At the rev-vdW-DF2 level, OH adsorbed on the clean Au(111) surface (molecular adsorption, coverage 0.86 nm⁻²) (remark: the real surface's reconstruction is left out) shows a shortest bond from adsorbate O to surface Au of 2.30 Å.